Simulation summary

With DFT (r2SCAN), we obtain for B2 LiPd (r2SCAN lattice parameters and atomic positions) a product ρλ of resistivity and mean free path (constant mean free path) of 10.3 ×10⁻¹⁶ Ω m².